m-hafnium oxide, complex of substitutional tin on the hafnium site and fluorine in an interstitial position | PBE0 (remark: Sn_Hf–F_i can rearrange into a lower defect; F_i can rearrange into a lower defect) | pairing energy (Sn_{Hf}⁰ + Fᵢ¹⁻ -> (Sn_{Hf}–Fᵢ)¹⁻, positive = bound): 0.06 eV | pairing energy (Sn_{Hf}²⁻ + Fᵢ¹⁻ -> (Sn_{Hf}–Fᵢ)³⁻, positive = bound): 0.13 eV
quartz (silica) (P3₂21, no. 154), complex of substitutional boron on the silicon site and substitutional germanium on the silicon site | r2SCAN | pairing energy (B_{Si}⁰ + Ge_{Si}⁰ -> (B_{Si}–Ge_{Si})⁰, positive = bound): 0.14 eV